DFT results

Crystal & Space group & Case & Functional & Remark & Isotropic ⁸⁷Sr hyperfine coupling constant [MHz] & b(⁸⁷Sr) (hyperfine convention A∥ = a + 2b) [MHz] \\
\hline
tetragonal SrTiO3 & I4/mcm & vacancy of Ti, charge -1, spin 1/2, about C1 symmetry, nucleus: Sr with 12 O at 2.49 to 2.90 Å, 2.49 Å from the atom with the most spin & DD-PBE0 on HSE06 geometries & this charge is never the stable one; the state is in doubt; some of the distortion may be the host's own; the isotropic part lacks core polarization & 0.20 & -0.35 \\